Compound, Symmetry, System, Method, Theoretical electronic band gap [eV], experiment
Zr2Co2BiSb, P-4m2, 2 + 2 superlattice, evGW0@r²SCAN, 1.06, -
barium sulfite (BaSO₃), P2₁/m, -, DFT-HSE06, 5.90, -
Ta-Rh compound TaRh, Pnma, -, DFT-PBEsol, 0.00, "TaRh (phase not stated): band gap = 0 eV (a metal, no gap)"
Ca-La-Ga compound CaLa₂Ga₃, P4/mmm, +2.4% uniaxial strain along [001], DFT-HSE06, 0.00, -
RaAlInTe₄ (radium aluminum indium telluride), I222, -, DFT-HSE06, 2.01, -
AlB₅Sb₅As, Pm, -, DFT-r2SCAN, 0.77, -
Ta2W, P4/nmm, -, DFT-r2SCAN, 0.00, -
Cu2AlBSe4, I-4, "+3% uniaxial strain along [001], other dimensions held", DFT-HSE06, 2.48, -